{"formula": "Fd-3m LiZn(111) on Fm-3m MgS(100)", "xc": "r2SCAN+rVV10", "shortest distance across [Å]": 2.35, "interface dipole [eV]": 0.01}
{"formula": "interface between CuZn(110) and TiO2-terminated SrTiO3(001)", "xc": "r2SCAN+rVV10 with HSE06 band edges", "electron barrier [eV]": 0.39}